Simulation summary

r2SCAN with spin–orbit coupling run on monoclinic AuTeI (P21/c, no. 14), holes (remark: The undoped crystal's own electrons and holes change the coefficient by 10 μV/K or more up to 10¹⁸ per cm³ at 600 K and up to 10¹⁹ at 900 K, and the second set's often at heavier doping and lower temperature too. Those values hang on the gap, and on giving electrons and holes the same relaxation time. r2SCAN usually makes a gap too narrow. HSE06 gives these bands a gap of 1.15 eV) finished: maximum PF/τ at 300 K = 7.5 ×10¹⁰ W/(m K² s), maximum PF/τ at 600 K = 18 ×10¹⁰ W/(m K² s), maximum PF/τ at 900 K = 23 ×10¹⁰ W/(m K² s)